{"compound": "Ba2LaCeTi2N6", "space_group": "P21", "system": "neutral N vacancy, N-rich", "method": "r²SCAN", "ΔEf [eV]": 4.11}